Calculated properties

Formula  Case  Functional  Bader charge of the reacting Cu atom at the transition state [e]  Bader charge of the reacting S atom at the transition state [e]  Bader charge of the reacting H atom at the transition state [e]
bare copper(111)  reaction ethanedithiol → C2H5S2* + H* (by S-H scission; ethanedithiol = 1,2-ethanedithiol), 0.88 nm² supercell  r²SCAN+rVV10  0.14  -0.25  -0.06